| Formula | System | Functional | Result |
|---|---|---|---|
| reactant complex of the gas-phase reaction Si(CH3)2(N(CH3)2)2 + cyclo[OSiH2OSiH2OSiH2] → Si(CH3)2(N(CH3)2)(OSiH2OSiH2OSiH2N(CH3)2) | singlet; second reactant: a molecular model of a siloxane ring of three Si; surface modeled: silica | ωB97X-D3(BJ) | Si-N distance (bond that the reaction forms) 2.26 Å; Si-N Mayer bond order (bond that the reaction forms) 0.37 |
| first activated complex in the rupture of the Si–N bond of SiF3–N(SiH3)2 (a cluster mimicking silicon nitride) by H2F3⁻ in aqueous medium | 3 further explicit waters, etchant at 1 mol/L, associative path; at this point: Si-F forms | B3LYP-D4/C-PCM | Si-N distance (bond to the leaving group) 1.684 Å; magnitude of the imaginary frequency 86 cm-1; Si-F distance (forming bond) 2.440 Å; angle between the forming bond and the bond to the leaving group 82 degrees |
| the first transition state in the aqueous cleavage of the Si-N bond of Si(NH2)3-N(SiH3)2 (a cluster model of silicon nitride) by acetic acid | 3 further explicit waters, etchant at 1 mol/L, associative path; at this point: Si-O forms | B3LYP-D4/C-PCM | Si-N distance (bond to the leaving group) 1.711 Å; magnitude of the imaginary frequency 64 cm-1; Si-O distance (forming bond) 3.036 Å; angle between the forming bond and the bond to the leaving group 86 degrees |
| the first transition state in the aqueous cleavage of the Si-N bond of Si(OH)2-NH in the ring Si(OH)2NH(SiH2NH) (a cluster model of silicon nitride) by HF2⁻ | 3 further explicit waters, etchant at 1 mol/L, associative path; at this point: Si-F forms | B3LYP-D4/C-PCM | Si-N distance (bond to the leaving group) 1.833 Å; magnitude of the imaginary frequency 114 cm-1; Si-F distance (forming bond) 2.493 Å; angle between the forming bond and the bond to the leaving group 82 degrees |
| second intermediate in the aqueous cleavage of the Si-N bond of Si(NH2)3-NH2 (a cluster model of silicon nitride) by OH⁻ with N(CH3)4⁺ | 3 further explicit waters, etchant at 1 mol/L, its parts already together, associative path; at this point: adduct | B3LYP-D4/C-PCM | Si-N distance (bond to the leaving group) 2.219 Å; Si-O distance (new bond) 1.710 Å; angle between the new bond and the bond to the leaving group 178 degrees |
| second transition state in the aqueous cleavage of the Si-N bond of Si(OH)F2-NHSiH3 (a cluster model of silicon nitride) by F⁻ | 3 further explicit waters, etchant at 1 mol/L, associative path; at this point: 2 H transfers | B3LYP-D4/C-PCM | Si-N distance (bond to the leaving group) 1.811 Å; magnitude of the imaginary frequency 1011 cm-1 |
| activated complex in the gas-phase protolytic reaction between SiH3N(CH3)2 and HCl that yields SiH3Cl and HN(CH3)2 | singlet pathway | ωB97X-D3(BJ) | Si-N distance (breaking bond) 1.82 Å; Si-N Mayer bond order (breaking bond) 0.85; H-Cl distance (breaking bond) 1.73 Å; H-Cl Mayer bond order (breaking bond) 0.47; Si-Cl distance (forming bond) 3.18 Å; Si-Cl Mayer bond order (forming bond) 0.14 |
| third intermediate in the aqueous cleavage of the Si-N bond of Si(NH2)2(OH)-NHSiH3 (a cluster model of silicon nitride) by NH2OH (by its O) | 3 further explicit waters, etchant at 1 mol/L, associative path; at this point: adduct | B3LYP-D4/C-PCM | Si-N distance (bond to the leaving group) 2.032 Å |